Calculated properties

DFT (PBEsol) predicts that the [-12-10] step on the (10-10) surface of Co (P6_3/mmc, hexagonal) (11-fold coordinated Co atom (cutoff 2.92 Å) on the unreconstructed (20-21) vicinal surface, monolayer-high steps, 7.9 Å wide terraces with closely spaced top two planes, edge termination second lowest in PBEsol energy, with 6-fold coordinated Co as its least coordinated atom) has an outward relaxation perpendicular to the vicinal surface relative to the bulk-terminated position of -0.05 Å, a mean bond strain with respect to the bulk crystal of -1.2 %, a centroid of the occupied d-projected DOS with respect to EF of -2.29 eV and a local magnetic moment of 1.58 Bohr magnetons.